Calculated properties

[r2SCAN+rVV10] CsTh2As2P in P63mc: magnetization M = 0.0 Bohr magnetons per atom
[vdW-DF-cx] beta-GaSe: density ρ = 5.06 g/cm^3, signed distance to the hull of all other phases (positive above) = -67 meV/atom; vs measured: density = 5.03 g/cm³ (hexagonal)
[the RPA on formation and cohesion (on r2SCAN's orbitals)] Mo₂Tc₂C₃ in P6̄m2: RPA energy of formation ΔE_f = -0.12 eV per atom, E_coh (RPA) = 6.95 eV per atom
[r2SCAN+rVV10] (0001) KHf₂As₃ surface in P3̄m1: work function = 1.6 eV
[r²SCAN] Hf9Si8N16 in P31m, no spin: ΔH_f = -1.4 eV per atom
[r2SCAN+rVV10] 1T'-TaTe₂: magnetization M = 0.0 Bohr magnetons per atom
[r2SCAN+rVV10] Cs₂PtSn₃ in P6̄2m: compression modulus = 19 GPa
[r²SCAN] (100) Sc₃₂RuBi₁₅Sb₁₆ surface in Pm3̄m (remark: on the Sc8RuBi6Sb side of (100), next to Ru and Sc): r2SCAN N₂* dissociation barrier = 0.80 eV, final-state energy for N₂ dissociation onto adjacent sites (r2SCAN) = -3.18 eV
[vdW-DF3-opt2] AlGeTe in P63mc: calculated band gap E_g = 0.3 eV
[HSE06] W₄O₁₃ in P1: calculated band gap E_g = 3.5 eV
[r²SCAN] (210) MgZnSnGeN₄ surface in Pc (remark: may be polar): surface energy per unit area = 1.8 J m⁻²
[derived from HSE06, and from the study of self-trapping (r2SCAN, with the carrier's self-interaction removed), with any spin-orbit correction] Zn(OH)F in Pnma: calculated E_g (incl. any SOC shift) − STH level depth = 3.13 eV
[r²SCAN] Li31MnO8SCl15 in P4mm: ΔH_f = -2.0 eV per atom
[r2SCAN+U, at the ground state's structure] Cs2NaYBr6 in R-3m: predicted Ce³⁺ 5d level position below the host CBM = 1.18 eV
[r²SCAN] CsPr₂Te₂I₃ in Cmcm: density ρ = 4.78 g/cm^3, signed distance to the hull of all other phases (positive above) = 52 meV/atom
[HSE06] AlTiPN₄ in R3: calculated band gap E_g = 3.2 eV
[band alignment (HSE06, as a correction to r2SCAN)] Pr2Si2O7 in P-1, (001) surface, against: SiC (remark: 4f levels left out): electron barrier height Φ_e from cubic SiC calculated with HSE06 = 2.96 eV, HSE06 VBO for holes coming from cubic SiC = 1.17 eV, HSE06 barrier height min(Φ_e, Φ_h) from SiC (cubic) for the most stable surface orientation = 1.17 eV
[r2SCAN+rVV10] Ba₃YBi₃ in Cmce: ΔH_f = -1.1 eV per atom
[HSE06] CaBi₂O(BO₃)₂ in Pnma: calculated band gap E_g = 4.4 eV
[r²SCAN] VFe₃B₄ in P4̄m2, isolated Cu solute atom: dissolution energy of copper = 1.21 eV, enthalpy of dissolution per Cu atom at saturation = 1.21 eV, ΔV per Cu atom = 0.6 Å3, enthalpy of solution at saturation relative to that from the pure element = 0.00 eV
[r2SCAN+U] Mn₂ScTaO₆ in R3, elements: metals: ΔE for the lowest-energy site swap of two unlike atoms = 0.12 eV
[r2SCAN+rVV10] BeHf₄Zr₂Cl₁₂ in P1, neutral vacant Cl site (VCl), under chlorine-rich conditions: E_f = 4.8 eV
[r²SCAN] CsRh6Al4Bi2 in P4/mmm: magnetization M = 0.0 Bohr magnetons per atom
[r²SCAN] (011̄5) YHf₂N₂ surface in R3̄m: surface energy per unit area = 1.5 J m⁻²